crystal & space group & theory & remark & net moment [μB/atom] \\
\hline
trigonal Sn$_{4}$Ta$_{3}$Hf$_{6}$C$_{6}$ & P$\bar{3}$m1 & LDA & - & 0.00 \\
Cs3Ce(PO4)2 & P-3m1 & r2SCAN+U & the magnetic order is undecided & 0.07 \\
triclinic Lu$_{8}$O$_{11}$ & P$\bar{1}$ & r2SCAN & - & 0.00 \\
hexagonal Rb$_{2}$C$_{9}$ & P6/mmm & r2SCAN & - & 0.00 \\
hexagonal ZnSc$_{5}$Sb$_{3}$ & P6$_{3}$/mcm & r2SCAN+rVV10 & - & 0.29 \\
tetragonal Ga$_{5}$Co$_{4}$Fe & P4/mmm & r2SCAN & - & 0.00 \\
CsRhGeSeS3 & R-3 & r2SCAN & - & 0.00 \\
orthorhombic GaNbGe & Fdd2 & r2SCAN & - & 0.00 \\
trigonal IrTe & P$\bar{3}$m1 & r2SCAN+D4 & - & 0.00 \\
wurtzite-stannite CdLi$_{2}$GeS$_{4}$ & - & HSE06+D3 & - & 0.00 \\
orthorhombic Mo$_{3}$Ni$_{2}$Na$_{2}$O$_{12}$ & P2$_{1}$2$_{1}$2$_{1}$ & r2SCAN+U & the magnetic order is undecided & 0.00 \\
tetragonal Zn$_{8}$MgCu$_{15}$BiGe$_{7}$S$_{32}$ & P$\bar{4}$ & r2SCAN & - & 0.00 \\
orthorhombic TlTi$_{11}$Ge$_{11}$TaO$_{48}$ & Amm2 & HSE06 & - & 0.00 \\
tetragonal Be$_{4}$Pd$_{5}$Se & I4/mmm & PBEsol & - & 0.00 \\
tetragonal InSc$_{3}$SrO$_{2}$ & P4/nmm & r2SCAN & - & 0.00 \\
CsCdBr3 & Pm-3m & r2SCAN & - & 0.00 \\
tetragonal ZnCo$_{4}$Mg$_{3}$Ge$_{3}$Sb & P4/nmm & r2SCAN & - & 0.00 \\
monoclinic ditellurium pentoxide & P2$_{1}$ & r2SCAN+rVV10 & - & 0.00 \\
Ag3In4O8 & P2/m & r2SCAN & the magnetic order is undecided & 0.03 \\
orthorhombic Ta$_{7}$O$_{17}$ & Pmmm & r2SCAN+rVV10 & - & 0.00 \\
orthorhombic MgB$_{2}$C$_{2}$ & Cmce & r2SCAN & - & 0.00 \\
tetragonal ReTa$_{4}$C$_{4}$ & I4/m & r2SCAN & - & 0.00 \\
UNi2Zn3 & Imm2 & r2SCAN & - & 0.00 \\
tetragonal BeNiNb$_{4}$Ta$_{4}$Si$_{2}$ & P4 & r2SCAN & - & 0.00 \\